- zinc-blende GaAs (space group F-43m), Cu dopant on a Ga site adjacent to a Si dopant on a Ga site, lowest-energy structure taken separately for each charge: DD-r2SCAN lowest principal value of the force dipole tensor at defect charge q = -1, Fermi level at the top of the valence band (positive when it dilates the crystal) -4.1 eV, middle of the three eigenvalues of the elastic dipole P, charge state q = -1, Fermi level pinned at the VBM, P > 0 for expansion -3.8 eV, elastic dipole tensor, max. principal value (q = -1, E_F at VBM, > 0 for expansion) -3.8 eV
- 2H-AlN, Sc dopant on an Al site adjacent to an Al vacancy, lowest-energy structure taken separately for each charge: DD-r2SCAN (remark: not checked against measurements) lowest principal value of the force dipole tensor at defect charge q = -3, Fermi level at the top of the valence band (positive when it dilates the crystal) -14.7 eV, middle of the three eigenvalues of the elastic dipole P, charge state q = -3, Fermi level pinned at the VBM, P > 0 for expansion 34.5 eV, elastic dipole tensor, max. principal value (q = -3, E_F at VBM, > 0 for expansion) 37.1 eV
- monoclinic ZrO2 (space group P21/c), C on O's site next to La on Zr's site, in its lowest form at each charge: DD-r2SCAN (remark: not checked against measurements) lowest principal value of the force dipole tensor at defect charge q = -1, Fermi level at the top of the valence band (positive when it dilates the crystal) 17.5 eV, middle of the three eigenvalues of the elastic dipole P, charge state q = -1, Fermi level pinned at the VBM, P > 0 for expansion 21.2 eV, elastic dipole tensor, max. principal value (q = -1, E_F at VBM, > 0 for expansion) 30.4 eV
- argutite (GeO2), S interstitial defect, most stable configuration on the diffusion path: DFT (PBEsol) (remark: a rival form or path lies close; not checked against measurements) lowest principal value of the force dipole tensor at defect charge q = +2, Fermi level at the top of the valence band (positive when it dilates the crystal) 23.9 eV, middle of the three eigenvalues of the elastic dipole P, charge state q = +2, Fermi level pinned at the VBM, P > 0 for expansion 28.8 eV, elastic dipole tensor, max. principal value (q = +2, E_F at VBM, > 0 for expansion) 33.7 eV